* MgZn$_2$Te$_3$ in Imm2, aluminum-for-zinc substitution, 1 in 10: WC (remark: doubtful: it includes the strain energy of another functional's geometry) substitution energy E$_{sub}$ 0.90 eV
* Mo in Im-3m, Ru substituting for Mo, 1 in 32: PBEsol (remark: doubtful: it includes the strain energy of another functional's geometry) substitution energy E$_{sub}$ 0.62 eV
* ordered In$_{0.4}$Ga$_{0.2}$Al$_{0.4}$N in R3m, magnesium-for-indium substitution (site 2 of 2), 1 in 6: MACE-MPA-0 (machine-learned potential) substitution energy E$_{sub}$ -1.05 eV
* ordered In$_{0.5}$Ga$_{0.25}$Al$_{0.25}$N in P2$_1$, zinc-for-gallium substitution, 1 in 4: PBE (remark: doubtful: it includes the strain energy of another functional's geometry) substitution energy E$_{sub}$ 1.93 eV
* ThGeTe in I4/mmm, P substituting for Te, 1 in 10: r²SCAN substitution energy E$_{sub}$ 0.80 eV
* WTaCuAl$_5$ in P4/mmm, silver-for-copper substitution, 1 in 4: PBE substitution energy E$_{sub}$ 0.93 eV
* alpha-LiAlO2 in R-3m, F substituting for O, under -0.75% of biaxial strain in the (0001) plane ({111} on the underlying cubic axes), 1 in 14: SevenNet-0 (machine-learned potential) substitution energy E$_{sub}$ 2.65 eV
* Sn$_2$GeSeTe$_2$ in P3m1, antimony-for-tellurium substitution (next to 3 Ge and 3 Sn), 1 in 8: r²SCAN (remark: doubtful: it includes the strain energy of another functional's geometry) substitution energy E$_{sub}$ 0.58 eV
* In in Im$\bar{3}$m, silver at a substitutional site, 1 in 32: PBE (remark: doubtful: it includes the strain energy of another functional's geometry) substitution energy E$_{sub}$ 0.04 eV
* Pb$_3$ZrTi$_2$O$_9$ in Cm, nitrogen-for-oxygen substitution (site 3 of 6), 1 in 18: r²SCAN (remark: doubtful: it includes the strain energy of another functional's geometry) substitution energy E$_{sub}$ 5.44 eV
* Bi$_3$SbTe$_6$ in P1, phosphorus-for-tellurium substitution (site 1 of 6), 1 in 18: PBE+D3(BJ) (remark: doubtful) substitution energy E$_{sub}$ 1.18 eV
* ordered Hf$_{0.5}$Zr$_{0.5}$O$_2$ in Pc, nitrogen-for-oxygen substitution (site 4 of 4), 1 in 16: PBE (remark: doubtful: it includes the strain energy of another functional's geometry) substitution energy E$_{sub}$ 5.35 eV
* ordered Hf$_{0.5}$Ti$_{0.5}$N in P4/mmm, carbon-for-nitrogen substitution (next to 4 Hf and 2 Ti), 1 in 16: PBE substitution energy E$_{sub}$ 1.31 eV
* Al2MnCu in P4/mmm, Co substituting for Cu, 1 in 8: PBEsol substitution energy E$_{sub}$ -0.72 eV
* AuAg$_9$In$_2$ in P4/mmm, aluminum-for-indium substitution, 1 in 4: MACE-MPA-0 (machine-learned potential) substitution energy E$_{sub}$ 0.04 eV
* alpha-SrSi$_2$, arsenic-for-silicon substitution, 1 in 16: PBE (remark: doubtful: it includes the strain energy of another functional's geometry) substitution energy E$_{sub}$ -0.13 eV
* Hf3Ge2 in P4/mbm, Y substituting for Hf (4-fold site), 1 in 18: PBEsol substitution energy E$_{sub}$ 0.62 eV
* InGa2PAs2 in P3m1, Cd substituting for In, 1 in 4: PBE+D3 (remark: doubtful: it includes the strain energy of another functional's geometry) substitution energy E$_{sub}$ 0.40 eV
* ordered Hf$_{0.75}$Zr$_{0.25}$N in Pm$\bar{3}$m, molybdenum-for-zirconium substitution, 1 in 4: LDA (remark: doubtful: it includes the strain energy of another functional's geometry) substitution energy E$_{sub}$ 3.05 eV
* ordered Ga$_{0.5}$Al$_{0.5}$N in Pm, carbon-for-nitrogen substitution (site 6 of 6), 1 in 12: PBEsol substitution energy E$_{sub}$ 3.76 eV
* Hf2ZrTiN4 in I4/mmm, O substituting for N (next to 2 Hf, 2 Ti and 2 Zr), 1 in 16: PBE (remark: doubtful: it includes the strain energy of another functional's geometry) substitution energy E$_{sub}$ -1.43 eV
* TiCoNiSi$_6$ in P3m1, germanium-for-silicon substitution (next to 3 Co, 6 Si and 1 Ti), 1 in 24: PBE substitution energy E$_{sub}$ 0.62 eV
* GeP, silicon-for-germanium substitution (site 3 of 3) in a sheet, 1 in 18: PBE+D3 (remark: doubtful: it includes the strain energy of another functional's geometry) substitution energy E$_{sub}$ -0.32 eV
* ordered Ta$_{0.5}$Nb$_{0.5}$Co$_2$ in F$\bar{4}$3m, manganese-for-cobalt substitution, 1 in 16: PBEsol substitution energy E$_{sub}$ -0.06 eV